crystal & symmetry & system & method & density of states within about 0.4 eV of the Fermi level [states/eV per atom] \\
\hline
Ti$_2$Nb$_5$Mo & I4/mmm, no. 139 & substitutional Ta impurity at the Nb site (8-fold site), 4% Ta & HSE06 hybrid DFT & 1.115 \\
BaYB12 & Fm-3m & neutral Y vacancy, 56-atom cell & MS0 & 0.047 \\
Ge$_3$Si$_7$C$_2$ & Cm, no. 8 & - & DFT (PBEsol) & 0.085 \\
A15 V$_3$Ir & Pm-3n, no. 223 & substitutional Sn impurity at the Ir site, 1 in 8 & r2SCAN meta-GGA & 0.821 \\
IrCu2 & P-3m1 & Ag substituting for Cu, 1 in 18 & r2SCAN meta-GGA & 0.640 \\
Ni6AuAg3In2 & P3m1 & neutral Au-on-In antisite (13-fold site), 36-atom cell & DFT (PBEsol) & 1.083 \\
GeSi$_{12}$C & R3m, no. 160 & - & TM & 0.060 \\
Au$_8$Sn & I4/mmm, no. 139 & - & r2SCAN+SOC & 0.319 \\